DFT results

Formula  System  Theory  Result
reactant complex of the gas-phase reaction Ru(C2H5)Cp(CO) + B(OH)(OSiH3)2 → RuH(OB(OSiH3)2)(C2H5)Cp(CO)  singlet; second reactant: a molecular model of boron's hydroxyl; surface modeled: silica  ωB97X-D3(BJ)  d(H–O) for the bond broken by the reaction 0.98 Å; Mayer bond order (MBO) of the H–O bond cleaved during the reaction 0.86; r_Ru–H (bond formed during the reaction) 2.56 Å; ruthenium-hydrogen bond order from Mayer analysis for the bond that the reaction forms 0.03; r_Ru–O (bond formed during the reaction) 3.53 Å; ruthenium-oxygen bond order from Mayer analysis for the bond that the reaction forms 0.00
transition state of the gas-phase reaction CH3CH2OH + Si(OH)3(Si(OH)3) → SiH(OH)3 + Si(OH)3(OCH2CH3)  singlet path; second reactant: a molecular model of an oxygen vacancy, which is an Si-Si bond; surface modeled: silica  ωB97X-D3(BJ)  length of the breaking H–O bond 1.00 Å; order of the breaking hydrogen-oxygen bond from Mayer analysis 0.78; breaking Si-Si bond distance 2.82 Å; Mayer BO (Si-Si, breaking) 0.59; H···Si separation in the nascent bond 2.31 Å; Mayer bond order of the forming H-Si bond 0.19
the transition state of the gas-phase reaction MoOF4 + HOSiH2OSiH2OH → Mo(OSiH2OSiH2OH)(OH)F4  singlet path; second reactant: a molecular model of a pair of neighbouring silanols; surface modeled: silica  ωB97X-V  length of the breaking H–O bond 1.31 Å; order of the breaking hydrogen-oxygen bond from Mayer analysis 0.31; Mo···O separation in the nascent bond 2.04 Å; Mayer bond order of the forming Mo-O bond 0.69; H···O separation in the nascent bond 1.14 Å; Mayer bond order of the forming H-O bond 0.57
product complex of the gas-phase protolysis Ir(acac)(CO)2 + HI → IrI(CO)2 + Hacac  singlet; Hacac: acetylacetone (enol), acac: acetylacetonate  ωB97X-D3(BJ)  r_H–O (bond formed during the reaction) 0.99 Å; hydrogen-oxygen bond order from Mayer analysis for the bond that the reaction forms 0.91
reactant complex of the gas-phase reaction Ru(C2H5)Cp(CO) + Si(OH)(CH3)(OSiH3)2 → RuH(OSi(CH3)(OSiH3)2)(C2H5)Cp(CO)  singlet; second reactant: a molecular model of a silanol beside a methyl; surface modeled: a low-k organosilicate  ωB97X-D3(BJ)  d(H–O) for the bond broken by the reaction 0.97 Å; Mayer bond order (MBO) of the H–O bond cleaved during the reaction 0.85; r_Ru–H (bond formed during the reaction) 2.56 Å; ruthenium-hydrogen bond order from Mayer analysis for the bond that the reaction forms 0.03; r_Ru–O (bond formed during the reaction) 3.51 Å; ruthenium-oxygen bond order from Mayer analysis for the bond that the reaction forms 0.00
gas-phase silylation MoO2(acac)2 + SiH4 → MoO2(SiH3)(acac) + Hacac  Hacac: acetylacetone (enol), acac: acetylacetonate  ωB97X-D3(BJ)  r_H–O (new bond in product 2) 1.01 Å; MBO(H–O) for the new bond in the second product 0.86
the gas-phase reaction Ru(C6H6) + Si(OH)4 → RuH(OSi(OH)3)(C6H6)  second reactant: a molecular model of a silanol, in a model with no Si-H; surface modeled: silica  ωB97X-D3(BJ)  length of the hydrogen–oxygen bond that reacts in the second reactant 0.96 Å; Mayer bond order of the second reactant's reacting hydrogen–oxygen bond 0.94
transition state for H<sub>2</sub>O + Si(OCH<sub>3</sub>)(OSiH<sub>3</sub>)<sub>3</sub> → CH<sub>3</sub>OH + Si(OH)(OSiH<sub>3</sub>)<sub>3</sub> in the gas phase  singlet path; second reactant: a molecular model of a methoxy group; surface modeled: silica  ωB97X-D3(BJ)  length of the breaking H–O bond 1.31 Å; order of the breaking hydrogen-oxygen bond from Mayer analysis 0.36; length of the breaking Si–O bond 1.79 Å; order of the breaking silicon-oxygen bond from Mayer analysis 0.80; H···O separation in the nascent bond 1.13 Å; Mayer bond order of the forming H-O bond 0.55
transition state of the gas-phase reaction CoCp(CO) + B(OH)(OSiH3)2 → CoH(OB(OSiH3)2)Cp(CO)  singlet path; second reactant: a molecular model of boron's hydroxyl; surface modeled: silica  ωB97X-D3(BJ)  length of the breaking H–O bond 1.37 Å; order of the breaking hydrogen-oxygen bond from Mayer analysis 0.26; Co···H separation in the nascent bond 1.48 Å; Mayer bond order of the forming Co-H bond 0.62; Co···O separation in the nascent bond 1.93 Å; Mayer bond order of the forming Co-O bond 0.45
reactant complex of the gas-phase reaction Al(CH3CH(CH3)O)(CH3)2 + cyclo[NHSiH2NHSiH2] → Al(cyclo[NSiH2NHSiH2])(CH3)2 + CH3CH(CH3)OH  singlet; second reactant: a molecular model of a silazane ring of two Si; surface modeled: silicon nitride  ωB97X-D3(BJ)  r_H–O (bond formed during the reaction) 3.62 Å; hydrogen-oxygen bond order from Mayer analysis for the bond that the reaction forms 0.00
transition state of the gas-phase reaction CoCp(CO) + SiF(OH)(OSiH3)2 → CoH(OSiF(OSiH3)2)Cp(CO)  singlet path; second reactant: a molecular model of a silanol beside a fluoride; surface modeled: silica  ωB97X-D3(BJ)  length of the breaking H–O bond 1.37 Å; order of the breaking hydrogen-oxygen bond from Mayer analysis 0.27; Co···H separation in the nascent bond 1.48 Å; Mayer bond order of the forming Co-H bond 0.61; Co···O separation in the nascent bond 1.94 Å; Mayer bond order of the forming Co-O bond 0.52
product complex of the gas-phase protolysis Rh(acac)3 + HI → Rh(acac)2I + Hacac  singlet; Hacac: acetylacetone (enol), acac: acetylacetonate  ωB97X-D3(BJ)  r_H–O (bond formed during the reaction) 0.99 Å; hydrogen-oxygen bond order from Mayer analysis for the bond that the reaction forms 0.90